Simulation summary

| Formula | Symmetry | Method | Formation enthalpy [eV per atom] |
|---|---|---|---|
| IrPS | P213 | DFT (r2SCAN) | -0.87 |